DFT results

According to MACE-MPA-0 (machine-learned potential), neutral V$_{N}$ (site 1 of 2) in Al2 N1 P1 (P3m1, no. 156) (vs. pure elements, 32 atoms/cell) has a formation energy of 4.50 eV.